Crystal; Symmetry; System; Theory; Result
LaCu3 (01-18); R-3m; -; r²SCAN+rVV10; γ_surf 1.39 J m-2
Na2La2Cd4As2Se3S2; R3m; -; r2SCAN meta-GGA; atomic volume 27.1 A^3/atom
Hf2SnB3; P-3m1; -; r2SCAN meta-GGA; "Wulff-shape surface energy Σγ_hkl A_hkl/ΣA_hkl 0.96 J m-2; area fraction of the dominant facet family in the Wulff shape 73 %; equilibrium crystal shape (ECS) flatness 4.95; elongation ratio of the Wulff shape 1; sphericity of the equilibrium crystal shape 0.62; formation energy ΔE_f for a 5 nm crystallite -0.657 eV per atom"
Tl2Hf5TaSb3S18; P321; -; r2SCAN meta-GGA; atomic volume 30.0 A^3/atom
Co4GaGe3; R3; -; r2SCAN meta-GGA; atomic volume 12.2 A^3/atom
BiAsSe (001); Pnma; -; r²SCAN+rVV10; γ_surf 0.56 J m-2
CdZn(NH2)F3 (001); P2_1; -; r2SCAN meta-GGA; ionization potential (IP) 6.37 eV
BN; P63/mmc; C on N's site; the study of a defect (r²SCAN+rVV10, against HSE06's band edges, with one trapped carrier's self-interaction removed); defect formation energy at mid-gap under the most favorable growth conditions 1.52 eV